Simulation summary

r2SCAN run on hexagonal Y₃PdGa₅ in No. 189 finished: plasma energy ħω_p = 2.70 eV, rms electron group velocity at EF = 4.54 ×10⁵ m/s, electrical resistivity times electron MFP = 31.9 ×10⁻¹⁶ Ω m², lowest Drude plasma frequency = 2.51 eV, largest principal value of ωp = 3.03 eV, best-axis ρλ = 24.0 ×10⁻¹⁶ Ω m²